Computed values

Crystal, Symmetry, Case, Theory, Remark, Formation energy with Fermi level in mid gap [eV]
ordered Cd0.875Zn0.125Te, "F-43m, #216", "Te_Zn, in the growth that favours it most", r²SCAN+rVV10 with HSE06 band edges, -, 1.26
kyawthuite (bismuth antimonate), "C2/c, #15", "N_O, site 8f at 0.19 0.46 0.68, in the growth that favours it most", r²SCAN with HSE06 band edges, -, 3.22
Ba2Sc2(B2O5)(BO3)2, "C2/c, #15", "V_Ba, in the growth that favours it most", r²SCAN with HSE06 band edges, further charges may be stable, 1.06
intermetallic Ti2Ni2AlBi, "I-42d, #122", "V_Ni, in the growth that favours it most", r²SCAN with HSE06 band edges, -, 1.47
ordered Ba0.25Sr0.75O, "Cmmm, #65", "Li_Sr, site 4f at 0.25 0.25 0.5, in the growth that favours it most", r²SCAN with HSE06 band edges, -, 0.27
cobalt phosphoselenide, "Pbca, #61", "F_Se, in the growth that favours it most", r²SCAN with HSE06 band edges, further charges may be stable, 2.14
ottemannite Sn2S3, Pnma, "N on S's site, site 4c at 0.02 0.25 0.39, in the growth that favours it most", r²SCAN+rVV10 with HSE06 band edges, -, 2.37
Cu2MoSe4, P-42m, "Nb on Mo's site, in the growth that favours it most", r²SCAN+rVV10 with HSE06 band edges, -, 0.54
BaIn2O4, P21/m, "In on Ba's site, in the growth that favours it most", r²SCAN with HSE06 band edges, further charges may be stable, 1.13
rock-salt calcia, -, "Na_Ca, in the growth that favours it most", r²SCAN with HSE06 band edges, further charges may be stable, -0.94
ordered Mg0.5Zn0.5Se, "P-4m2, #115", "Li_Zn, in the growth that favours it most", r²SCAN+rVV10 with HSE06 band edges, further charges may be stable, 0.12
CuGaTeSe, "Cc, #9", "Cu_Ga, in the growth that favours it most", r²SCAN+rVV10 with HSE06 band edges, -, 0.25
Zr3SiO8, "I-42m, #121", "V_O, site 8i at 0.2 0.2 0.42, in the growth that favours it most", r²SCAN with HSE06 band edges, -, -0.71
aragonite-type praseodymium orthoborate, -, "Cl_O, site 4c at 0.1 0.25 0.57, in the growth that favours it most", r²SCAN with HSE06 band edges, -, 1.78
beta-Si3N4, P63/m, "Pb on Si's site, in the growth that favours it most", r²SCAN with HSE06 band edges, -, 5.60
ordered Hf0.5Ti0.5O2, "P-1, #2", "N_O, site 2i at 0.22 0.08 0.88, in the growth that favours it most", r²SCAN with HSE06 band edges, further charges may be stable, 2.23